Calculated properties

With harmonic transition-state theory on r2SCAN+rVV10//rev-vdW-DF2, we obtain for Cl loss from AlCl₃* to give AlCl₂* and Cl* on the Al-terminated (110) facet of Al₃Ta already carrying 7.2 Br adatoms per nm² (lateral cell area: 1.4 nm²) (remark: the same calculation in rev-vdW-DF2 missed its lab check on clean surfaces' barriers; the surface itself rearranges; the layer has a lower arrangement that the search missed; may include a further rebuilding of the surface; may be too fast, as any rise to the separated fragments isn't counted) a log10 of the forward rate constant in s⁻¹ at 200 °C of 2.5, a log10 of the forward rate constant in s⁻¹ at 300 °C of 4.1 and a log10 of the forward rate constant in s⁻¹ at 400 °C of 5.3.
Calculations on an O vacancy near the interface of SiO2 on Si(110) (4.3 Å into the amorphous SiO2 from interface 1, at a site bonded to 2 Si) with TASK (remark: one site in one model; one charge is only metastable; the same calculation in HSE06 missed its lab check) yield an ε(+2/+1) − E_VBM, Si of -0.57 eV, an ε(+2/0) − E_VBM, Si of -1.79 eV and an ε(+1/0) − E_VBM, Si of -3.01 eV.
With r2SCAN on r2SCAN+rVV10 geometries, we obtain for a C atom (bonded to 3 H and N; one of 2 alike) of intact adsorbed SiH3(NMe2) on adsorbate-free Al(111) (adsorbate coverage of 0.91 per nm²) a ground-state QTAIM charge of C of 0.24 e.
With DFT (r2SCAN), we obtain for Zr on Sc's site next to interstitial H in cubic Sc2O3 (Ia-3) (charge 0, on the Sc site with 6 O at 2.08 to 2.16 Å) (remark: such values missed their lab check) an initial-state O 1s core-level shift (CLS, binding-energy scale) from the perfect lattice for one atom in the shell 3.2 Å from the defect center, ranked 3rd of the shell's 3 site classes by decreasing value of -0.14 eV, an O 1s BE(defective) − BE(pristine), initial state only, single atom, 2nd highest value of 3 kinds of site at 3.2 Å from the defect centre of -0.01 eV and an initial-state O 1s core-level binding-energy shift relative to the perfect crystal (single atom 3.2 Å from the defect center, highest value among 3 inequivalent sites at that distance) of 0.13 eV.
With optB88-vdW//rev-vdW-DF2, we obtain for the reaction Ru(CH2CHCHCH2)(PhEt)* → Ru(CH2CHCHCH)(PhEt)* + H* on Ru(10-11) (PhEt: ethylbenzene) (remark: the same calculation in rev-vdW-DF2 missed its lab check; an adsorbate's ring lies on the surface, and has nearly left its metal) an energy barrier for the surface reaction from the adsorbed initial state of 0.40 eV.
With LAK on r2SCAN geometries, we obtain for an O atom (bonded to 1 In and 2 Ga; 2.79 Å from the defect) at an O vacancy holding one H (charge +1; as H on metal; the missing O was bonded to 2 In and 1 Ga; nearest metals Ga at 1.8 Å, In at 2.1 Å, In at 2.6 Å, In at 3.2 Å and In at 3.7 Å) in amorphous InGaZnO_x (In/Ga/Zn molar ratio 3/1/1) (remark: such values missed their lab check; a learned potential made the glass) a ¹⁷O NMR quadrupolar coupling parameter C_Q of 3.44 MHz.
With HSE06 + one-dimensional multiphonon theory, we obtain for a Pd-on-Al substitution (Pd_{Al}) in wurtzite AlN (μ_tot(q = -1) = 2 μB, μ_tot(q = -2) = 1 μB) (remark: other routes probably dominate; such values missed their lab check badly, and real capture can be far faster) an electron capture cross section by direct multiphonon emission at 300 K for the defect in charge state -1 of 2.2e-23 cm², an electron capture cross section by direct multiphonon emission at 150 K for the defect in charge state -1 of 2.1e-24 cm², an electron capture cross section by direct multiphonon emission at 450 K for the defect in charge state -1 of 1.4e-22 cm², an electron capture coefficient C_n at 300 K by direct multiphonon capture, initial charge state -1 of 4.6e-16 cm³/s and a local Arrhenius activation energy of the electron-capture cross-section σ_n at about 300 K, trap charge -1 before capture of 0.11 eV.
Calculations on an Ag-on-Si substitution (Ag_{Si}) in zincblende SiC (μ_tot(q = -1) = 2 μB, μ_tot(q = -2) = 1 μB) with HISS (remark: the spin is unsure; such values missed their lab check) yield a Franck–Condon relaxation energy in charge state -1 after a vertical transition from charge state -2 of 0.29 eV, a S (q = -1, from the q = -2 geometry) of 4.6, an effective harmonic phonon energy of the q = -1 potential energy curve in the -1/-2 configuration coordinate diagram of 53 meV, a Franck–Condon relaxation energy in charge state -2 after a vertical transition from charge state -1 of 0.31 eV, a S (q = -2, from the q = -1 geometry) of 4.6 and an effective harmonic phonon energy of the q = -2 potential energy curve in the -1/-2 configuration coordinate diagram of 58 meV.